DFT results

According to OFR2, FeAlSi (I4mm) has an electronic density of states near the Fermi level (within about 0.4 eV) of 0.204 states/eV per atom, a spin polarisation of the electronic states near the Fermi level of 58.96 % and a largest atomic spin magnetic moment of 1.112 μB.

At the r2SCAN+D4 level, a neutral Sr$_\text{Cs}$ center in Cs$_{2}$SrMgBi$_{2}$ (P$\bar{4}$m2) (24-atom cell, from the pure elements) (remark: doubtful: it includes the strain energy of another functional's geometry) shows a ΔE$_{f}$ of 0.64 eV.

According to r2SCAN, the (100) ScRhPtSn surface (I$\bar{4}$m2) (8.4 Å film) has an E$_{surf}$ of 1.47 J/m2.

According to PBEsol, Sb substituting for Si in SiN2 (Pa-3) (1 in 8) has a total spin magnetic moment of the cell of 0.983 μB and a largest atomic spin magnetic moment of 0.143 μB.

At the HSE06 level, Ga$_{4}$Se$_{3}$STe$_{2}$ (Cm) shows a theoretical band gap of 2.62 eV.

At the PBEsol level, ZrCuSiAs (P4/nmm) shows an electronic density of states near the Fermi level (within about 0.4 eV) of 0.224 states/eV per atom.

At the r2SCAN+D3(BJ) level, the (11$\bar{2}$0) GeHfO$_{3}$ surface (R3m) (11.5 Å film) shows an E$_{surf}$ of 1.04 J/m2.

According to PBEsol, In$_{4}$GaP$_{3}$As$_{2}$ (Imm2) (remark: without LO-TO splitting) has a highest optical phonon frequency at Γ of 343 cm⁻¹.

At the PBEsol level, a neutral Pt-on-Pu antisite in PuPt2 (Fd-3m) (24-atom cell, Pt-rich) shows a ΔE$_{f}$ of -0.60 eV.

According to HSE06, Sc$_{3}$Pd$_{2}$Al$_{3}$Si (P$\bar{6}$2m) has an electronic density of states near the Fermi level (within about 0.2 eV) of 0.226 states/eV per atom.

According to LDA, the (010) FeIr$_{5}$ surface (Cm) (6.8 Å film) has a vacuum work function of 4.68 eV.

At the HSEsol level, the (010) surface of Au2Ag7Ga2 (C2/m) (12.0 Å film) shows a vacuum work function of 4.43 eV.

According to LDA, the (11$\bar{2}$0) Pb$_{3}$Sn$_{2}$Se$_{4}$Te surface (R3m) (4.3 Å film) has a VBM depth below vacuum of 4.91 eV.

At the HSE06+D3 level, a 2D form of C$_{3}$NH$_{5}$Br (P$\bar{1}$) (1 layer) shows a cleavage energy E$_{cl}$ of 0.23 J/m2.

According to BEEF-vdW, Br substituting for S (site 4 of 4) in ZrMoS4 (P-3m1) (1 in 32) has a substitution energy of 0.81 eV.

According to vdW-DF2, Ti6W3Co2Ni (Cmmm) (remark: doubtful: the cells may be in different spin or electronic states, so their differences needn't come from the stated change) has a bulk elastic modulus of 159 GPa.

At the HSE06 level, an O$_\text{C}$ center in HfTaCN (P3m1) (1 in 9) shows a substitution energy of -2.15 eV.

According to HSE06, Zn substituting for Ga (site 4 of 6) in Ga6N3P2As (Pm) (1 in 12) has a substitution energy of 0.72 eV.

At the r2SCAN+rVV10 level, a Se$_\text{As}$ center in CrAs$_{2}$ (Pnn2) (1 in 24) (remark: doubtful: it includes the strain energy of another functional's geometry) shows a substitution energy of -0.48 eV.

According to optB86b-vdW, KNaBeGeCl$_{6}$ (R3) (remark: doubtful: it includes the strain energy of another functional's geometry) has a formation enthalpy of -1.59 eV/atom.

At the PET-OMat-S (machine-learned potential) level, HfSb$_{3}$ (Cmcm) shows a bulk elastic modulus of 82 GPa.

At the HSE06 level, the (001) V$_{11}$Ru surface (Immm) (6.2 Å film) (remark: doubtful: it includes the strain energy of another functional's geometry) shows an E$_{surf}$ of 3.00 J/m2.

According to HSE06, a neutral Ga$_\text{Te}$ center (next to 6 Ga) in In$_{2}$Ga$_{2}$STe$_{3}$ (R3m) (32-atom cell, from the pure elements) (remark: doubtful: it includes the strain energy of another functional's geometry) has a ΔE$_{f}$ of 1.05 eV.

At the r2SCAN-L level, the (010) Hf$_{2}$WIrO$_{8}$ surface (Cmm2) (10.2 Å film) shows an electronic density of states near the Fermi level (within about 0.2 eV) of 0.185 states/eV per atom.

According to HISS, the (10$\bar{1}$1) RuRh surface (P$\bar{3}$m1) (9.0 Å film) has an electronic density of states near the Fermi level (within about 0.2 eV) of 0.768 states/eV per atom.

At the r2SCAN level, a neutral Ni$_\text{Al}$ center in NiAl$_{6}$ (R$\bar{3}$) (63-atom cell, Ni-rich) shows a ΔE$_{f}$ of -1.11 eV.

According to r2SCAN+SOC, the (100) Zr$_{4}$TiZn surface (Cmmm) (10.8 Å film) has a vacuum work function of 3.73 eV.

According to SevenNet-l3i5 (machine-learned potential), Ag2Co6CuIrAl6 (I4mm) (remark: doubtful: it relaxed to a cell whose proportions differ from the given one's by over 8%) has a formation enthalpy of -0.14 eV/atom.

According to r2SCAN, a Ni$_\text{Au}$ center (6-fold site) in Au$_{7}$ZnIn$_{2}$Sb$_{2}$ (Fmmm) (1 in 14) has a substitution energy of 0.29 eV.

At the r2SCAN level, the (11$\bar{2}$0) CdZn$_{2}$STe$_{2}$ surface (P3m1) (8.5 Å film) shows an EA of 3.63 eV.

At the HSE06 level, Ga substituting for Hg (site 1 of 3) in CdHgTe2 (Pm) (1 in 6) shows a theoretical widest band gap in the vicinity of the Fermi level of 0.312 eV and a theoretical energy of the lowest unoccupied state relative to the highest occupied state of 0.000 eV.

At the HSE06 level, Na2CdSiSeS3 (Cm) shows a formation enthalpy of -0.95 eV/atom.